La1 Ni2 P1 Sn1(100) surface (space group P4/nmm, No. 129), d_slab = 4.3 Å
functional: HSE06
remark: doubtful
density of states within about 0.2 eV of the Fermi level: 0.551 states/eV per atom

Ni1 Pt1 Zn3(110) surface (space group C2/c, No. 15), d_slab = 8.2 Å
functional: HSE06
density of states within about 0.2 eV of the Fermi level: 0.252 states/eV per atom